We ran the Bethe-Salpeter equation (on r2SCAN's bands) on HHgO$_{4}$S (#2) and found that its BSE-calculated electron–hole binding energy of the lowest-lying spin-singlet exciton is 1.084 eV, its splitting between the lowest singlet and the lowest bright exciton is 0.000 meV, its E(first non-dark singlet) − E(S$_{1}$) is 0.000 meV, its total oscillator strength density of the lowest-lying bright exciton is 3.78 per nm³, its first bright exciton's oscillator strength in its most strongly absorbed polarisation is 11.3 per nm³ and its exciton singlet–triplet splitting is 974.1 meV.
We ran the Bethe-Salpeter equation (on r2SCAN's bands) on CdCsCuI$_{6}$ (#3) (gap: HSE06) and found that its BSE-calculated electron–hole binding energy of the lowest-lying spin-singlet exciton is 0.454 eV, its splitting between the lowest singlet and the lowest bright exciton is 0.000 meV, its E(first non-dark singlet) − E(S$_{1}$) is 0.000 meV, its total oscillator strength density of the lowest-lying bright exciton is 3.76 per nm³, its first bright exciton's oscillator strength in its most strongly absorbed polarisation is 11.3 per nm³ and its exciton singlet–triplet splitting is 96.4 meV.
We ran the Bethe-Salpeter equation (on r2SCAN's bands) on NaCl-type potassium hydride and found that its BSE-calculated electron–hole binding energy of the lowest-lying spin-singlet exciton is 1.063 eV, its splitting between the lowest singlet and the lowest bright exciton is 0.000 meV, its total oscillator strength density of the lowest-lying bright exciton is 12.11 per nm³ and its exciton singlet–triplet splitting is 439.2 meV.
When AsOBr (P21) is calculated with the Bethe-Salpeter equation (on r2SCAN's bands), the BSE-calculated electron–hole binding energy of the lowest-lying spin-singlet exciton is 0.364 eV and the splitting between the lowest singlet and the lowest bright exciton is 0.000 meV.
When Rb$_{2}$(NO$_{2}$)(OH)·H$_{2}$O (#6) is calculated with the Bethe-Salpeter equation (on r2SCAN's bands), the BSE-calculated electron–hole binding energy of the lowest-lying spin-singlet exciton is 4.295 eV and the ΔE$_{ST}$ is 1050.9 meV.
We ran the Bethe-Salpeter equation (on r2SCAN's bands) on AlCoNa$_{2}$O$_{4}$ (#10) and found that its BSE-calculated electron–hole binding energy of the lowest-lying spin-singlet exciton is 2.163 eV, its splitting between the lowest singlet and the lowest bright exciton is 1486 meV, its E(first non-dark singlet) − E(S$_{1}$) is 1478 meV and its exciton singlet–triplet splitting is 714.8 meV.
When Li3CuNb4O8 (P63/mmc) is calculated with the Bethe-Salpeter equation (on r2SCAN's bands), the BSE-calculated electron–hole binding energy of the lowest-lying spin-singlet exciton is 0.220 eV and the exciton singlet–triplet splitting is 46.4 meV.
When elpasolite CLYB (gap: HSE06) is calculated with the Bethe-Salpeter equation (on r2SCAN's bands), the BSE-calculated electron–hole binding energy of the lowest-lying spin-singlet exciton is 1.280 eV, the splitting between the lowest singlet and the lowest bright exciton is 389 meV, the total oscillator strength density of the lowest-lying bright exciton is 3.45 per nm³, the first bright exciton's oscillator strength in its most strongly absorbed polarisation is 3.4 per nm³ and the exciton singlet–triplet splitting is 151.1 meV.
When As$_{2}$HgLiO$_{6}$ (#148) is calculated with the Bethe-Salpeter equation (on r2SCAN's bands), the BSE-calculated electron–hole binding energy of the lowest-lying spin-singlet exciton is 0.328 eV, the splitting between the lowest singlet and the lowest bright exciton is 0.000 meV, the E(first non-dark singlet) − E(S$_{1}$) is 0.000 meV, the total oscillator strength density of the lowest-lying bright exciton is 0.47 per nm³, the first bright exciton's oscillator strength in its most strongly absorbed polarisation is 1.4 per nm³ and the exciton singlet–triplet splitting is 784.0 meV.
We ran the Bethe-Salpeter equation (on r2SCAN's bands) on Cu$_{2}$O$_{2}$S (#82) and found that its BSE-calculated electron–hole binding energy of the lowest-lying spin-singlet exciton is 0.388 eV, its E(first non-dark singlet) − E(S$_{1}$) is 0.000 meV and its exciton singlet–triplet splitting is 251.3 meV.
We ran the Bethe-Salpeter equation (on r2SCAN's bands) on CHAsO (#31) and found that its BSE-calculated electron–hole binding energy of the lowest-lying spin-singlet exciton is 0.424 eV, its splitting between the lowest singlet and the lowest bright exciton is 9 meV, its total oscillator strength density of the lowest-lying bright exciton is 1.07 per nm³, its first bright exciton's oscillator strength in its most strongly absorbed polarisation is 3.2 per nm³ and its exciton singlet–triplet splitting is 44.8 meV.
When Ge$_{3}$Hg$_{3}$O$_{17}$Si$_{5}$ (#1) (gap: HSE06) is calculated with the Bethe-Salpeter equation (on r2SCAN's bands), the BSE-calculated electron–hole binding energy of the lowest-lying spin-singlet exciton is 0.828 eV, the splitting between the lowest singlet and the lowest bright exciton is 0.000 meV, the E(first non-dark singlet) − E(S$_{1}$) is 0.000 meV, the total oscillator strength density of the lowest-lying bright exciton is 2.61 per nm³, the first bright exciton's oscillator strength in its most strongly absorbed polarisation is 7.8 per nm³ and the exciton singlet–triplet splitting is 541.7 meV.
We ran the Bethe-Salpeter equation (on r2SCAN's bands) on kyawthuite (bismuth antimonate) (#15) and found that its BSE-calculated electron–hole binding energy of the lowest-lying spin-singlet exciton is 0.428 eV and its exciton singlet–triplet splitting is 111.7 meV.
We ran the Bethe-Salpeter equation (on r2SCAN's bands) on GeK$_{2}$O$_{9}$Si$_{3}$ (#176) (gap: G0W0) and found that its BSE-calculated electron–hole binding energy of the lowest-lying spin-singlet exciton is 0.973 eV, its splitting between the lowest singlet and the lowest bright exciton is 303 meV, its E(first non-dark singlet) − E(S$_{1}$) is 303 meV, its total oscillator strength density of the lowest-lying bright exciton is 0.29 per nm³, its first bright exciton's oscillator strength in its most strongly absorbed polarisation is 0.9 per nm³ and its exciton singlet–triplet splitting is 233.8 meV.
When Br$_{2}$Cl$_{2}$InK$_{3}$ (#65) is calculated with the Bethe-Salpeter equation (on r2SCAN's bands), the BSE-calculated electron–hole binding energy of the lowest-lying spin-singlet exciton is 0.871 eV, the splitting between the lowest singlet and the lowest bright exciton is 0.000 meV, the E(first non-dark singlet) − E(S$_{1}$) is 0.000 meV and the exciton singlet–triplet splitting is 1053.4 meV.
We ran the Bethe-Salpeter equation (on r2SCAN's bands) on LiZrCl4 (P2/m) and found that its BSE-calculated electron–hole binding energy of the lowest-lying spin-singlet exciton is 1.515 eV and its exciton singlet–triplet splitting is 460.4 meV.